HF with O=C(O)C(Cl)(Cl)Cl as an additive (temperature 240 °C, pressure 20000 Pa) / B3LYP-D3(BJ) (remark: the pressure is the additive's, beside 1,000 Pa of HF) / transition state energy E_TS with the helper molecule on nitride: -0.45 eV / energy of the additive-mediated transition state on the oxide surface: 0.22 eV